Calculated properties

[r2SCAN] amorphous InGaZnO4 generated with a cooling rate of 3 K/ps, O atom (bonded to 1 In, 1 Ga and 1 Zn; 2.74 Å from the defect) at interstitial H (charge +1; as a hydroxyl; nearest metals In at 2.6 Å, Zn at 2.6 Å, In at 2.6 Å, Ga at 2.7 Å and Zn at 2.9 Å) (remark: not checked against measurements; a learned potential made the glass; includes a lasting rearrangement of the glass; without the cell's charged background, about 0.2 eV higher per unit of positive charge; with the core hole its sign may differ): O 1s binding energy shift in the initial-state approximation, relative to the O mean in the pristine film = -0.35 eV, O 1s binding energy shift in the initial-state approximation, relative to the same atom without the defect = -0.10 eV